Calculated properties

Formula & Case & Functional & Remark & Nuclear quadrupole coupling constant C_Q of ¹⁷O [MHz] \\
\hline
amorphous InGaZnO₄ & O atom (bonded to 2 Ga and 1 Zn; 3.87 Å from the defect) at interstitial H (charge -1; as H on metal; nearest metals Zn at 1.7 Å, Zn at 1.7 Å, Ga at 2.8 Å, Zn at 3.4 Å and Ga at 3.5 Å) & LAK on r2SCAN geometries & such values missed their lab check; a learned potential made the glass; usually not the lowest form at this charge; includes a lasting rearrangement of the glass & 4.91 \\